| Crystal | Symmetry | System | Method | Result |
|---|---|---|---|---|
| SrPbGeO4 | P2_12_12_1, #19 | F substituting for O (F_O) (site 1 of 4), 1-in-16 replacement | PBEsol+D3(BJ) | calculated max. energy gap near EF 1.380 eV; calculated E_LUMO − E_HOMO 0.000 eV |
| Sc2O3 (scandium oxide) | R-3c, #167 | (0001) face, 9.4 Å slab | DFT-PBE | surface energy 1.22 J/m² |